Calculations on Sc<sub>4</sub>RhAg<sub>3</sub> (space group P4/mmm, tetragonal) with hybrid DFT (HSE06) yield a volume of 19.2 Å³/atom.